DFT results

Formula, Space group, Theory, Electron band mass [m0], observed
Na2Mo2O5(SeO3)2, C2/c, r2SCAN meta-GGA, 14.00, -
CaB2S4, Cc, r2SCAN meta-GGA, 1.20, -
Ga2Si2O7, C2/m, r2SCAN meta-GGA, 0.41, -
CoAlCr4S8, F-43m, r2SCAN meta-GGA, 2.10, -
α-NbO2, I41/a, r2SCAN meta-GGA, 3.00, electron mass 13 m_e
monoclinic lithium metaborate, -, r2SCAN meta-GGA, 0.63, -
Cs2CePd3F12, R-3m, r2SCAN meta-GGA, 28.00, -
SrSiN2, C2/c, r2SCAN meta-GGA, 0.60, -
iron oxyfluoride, P4_12_12, r2SCAN+U, 4.30, -
Rb2MnSc2Se6, C2/m, r2SCAN+rVV10, 2.00, -
Na2PtH8, C2/m, r2SCAN meta-GGA, 0.50, -
KTlPdBr4, Pmmm, r2SCAN+rVV10, 0.77, -